First-principles data

## Hf2S3Se (Pm)
rVV10 results
volume: 24 Å3/atom

## Mg2Sc3Ni2, slab cut parallel to the (110) plane, film thickness ~11 Å, plane indexed on the ordered lattice
PBEsol results
electron work function: 3.7 eV

## PdRhRu12 (P2/m)
r²SCAN+SOC results
remark: doubtful: it includes the strain energy of another functional's geometry
ΔH_mix relative to PdRu6 (R-3m) and RhRu6 (R-3m): 8.171 meV per atom

## NiAuSn4 (P21/c), (001)-oriented surface, film 9.9 angstroms in thickness
r²SCAN+rVV10 results
DOS within ~0.2 eV of EF: 0.474 states/eV per atom

## In5GaAs3Sb3 (Cm), neutral arsenic-on-indium antisite defect (AsIn) (site 2 of 5), 36 atoms per supercell, pure elements as reference
HSE06 results
remark: doubtful: it includes the strain energy of another functional's geometry
formation enthalpy: 1.7 eV

## Ba2Sr3Al5Sn (P-6m2), gallium replacing aluminum (GaAl) (3-fold site), 1 out of 20
LDA results
remark: doubtful
DOS within ~0.4 eV of EF: 0.416 states/eV per atom

## Nb5V (C2/m)
r2SCAN results
volume: 17 Å3/atom

## Pt2Si (P31m), Cr substituting for Si (9-fold site), 1 in 9
r²SCAN+SOC results
DOS within ~0.4 eV of EF: 0.335 states/eV per atom
total magnetization of the cell: 2.8 μB
highest spin moment of any atom: 2.871 μB
magnitude of the largest atomic orbital magnetic moment: 0.151 μB

## V2Ru (Cmcm), (001)-oriented surface, film 10.5 angstroms in thickness
r2SCAN results
mean NN distance: 2.526 Å
extent of the slab's atomic coordinates along the surface normal: 8.444 Å
shortest interatomic contact: 2.444 Å

## LaCu5 (F-43m), neutral Cu vacancy (16-fold site), 24-atom cell, La-rich
LDA results
remark: doubtful: it includes the strain energy of another functional's geometry
formation enthalpy: 0.8 eV

## GaAl2PSb2 (Imm2)
GW (G0W0@HSE06) results
calculated bandgap: 1.4 eV

## LiAuP2 (Cc), neutral lithium-on-phosphorus antisite defect (LiP) (5-fold site), supercell of 32 atoms
r2SCAN results
calculated largest eigenvalue gap in the neighborhood of the Fermi level: 0.361 eV
calculated occupied-unoccupied gap: 0.361 eV

## Sn2Ge9Si (P3m1), gallium replacing germanium (GaGe) (site 7 of 9), 1 out of 36
SevenNet-0 (machine-learned potential) results
substitution energy E_sub: -0.1 eV

## Hf3Zr2S4Se6 (Cm), ultrathin sheet, thickness 1 layer
r²SCAN+D3(BJ) results
remark: doubtful
CBM effective mass: 0.41 mₑ

## Na3Sr3Sb2Bi, slab cut parallel to the (10-10) plane, ~14 Å thick, indexed on the ordered crystal's axes, outermost Sr replaced by Eu
HSE06 results
conduction band minimum below the vacuum level: 2.2 eV

## Sr3Ga8 (C2/m), tin replacing gallium (SnGa) (site 2 of 4), 1 out of 24
HISS results
DOS within ~0.4 eV of EF: 0.263 states/eV per atom